First-principles data

r2SCAN+rVV10 run on SiO2 (amorphous, F coverage 4.1 nm⁻²), etch step (*O)2SiF2 + CHF3(g) → (*O)SiF3 + *OCHF2 (CHF3 breaking the Si-O back bond; once the site has reacted with 1 HF), Si center, neighbors before reaction F (1.56 Å), F (1.57 Å), O (1.60 Å) and O (1.60 Å), scission of the 1.60 Å bond, 1.45 nm² cell (remark: one patch of a glass that a learned potential made; one site of one small amorphous model; the surface is metastable, as it has a lower form; charges from the smooth valence density) finished: QTAIM charge of the reacting Si atom in the transition state = 3.29 e, QTAIM charge of the reacting O atom in the transition state = -1.54 e, QTAIM charge of the reacting C atom in the transition state = 1.66 e, QTAIM charge of the reacting F atom in the transition state = -0.83 e